Simulation summary

compound & symmetry & method & result \\
\hline
monoclinic Cs$_2$MnNp$_2$S$_6$ & C2/m, #12 & r2SCAN+rVV10 & Mn quadrupolar coupling constant C$_Q$ (absolute value) 8.90 MHz; Mn NQR frequency ν$_{NQR}$ (highest line) 2.53 MHz \\
rhombohedral Au$_{12}$Ca$_2$Cu$_5$ & R$\bar{3}$m, #166 & r2SCAN & volume-normalised absorption cross-section of a small spherical particle in water over 400–700 nm 27 μm²/μm³; volume-normalised absorption cross-section of a small spherical particle in water over 700–1350 nm 3.1 μm²/μm³ \\